DFT results

Within TASK on r²SCAN geometries, P-doped β-Ga2O3 (C2/m, 8.33% of Ga sites substituted, 3.2×10²¹ cm⁻³) (neutral dopant in a periodic supercell, site coordinated by 4 O, undoped r2SCAN lattice parameters, Cs site symmetry, without SOC) (remark: not checked against measurements; another form is close in energy, and other methods may prefer it) is found to have a computed mean energy of the P p in-gap level relative to the valence band maximum of 2.10 eV, a computed lower edge of the P p gap level relative to the VBM of 1.85 eV, a computed upper edge of the P p gap level relative to the VBM of 2.29 eV, an electron occupancy of the P p-derived defect level in the gap of 100 % and a projected weight on P of the P p-orbital gap state of 33 %.